Simulation summary

compound & space group & case & theory & remark & result & lab value \\
\hline
germanium disulfide & No. 137 & copper atom occupying a germanium lattice site, 1/8 substitution & DD-RSH-CAM & doubtful: the run may have ended in a false, metastable or unconverged electronic or spin state & calculated maximum gap around the Fermi energy 1.657 eV; net spin magnetization integrated over the cell 0.500 Bohr magnetons; largest local spin magnetic moment μ$_{spin}$ 0.167 Bohr magnetons & undoped GeS2 (amorphous): optical gap = 3.07 eV (298 K, Tauc gap) \\
PtPdGe$_2$S$_8$ & No. 12 & - & rev-vdW-DF2 & - & alloy formation enthalpy from the P2/m parent compounds PdGeS$_4$ and PtGeS$_4$ -0.076 meV/atom & - \\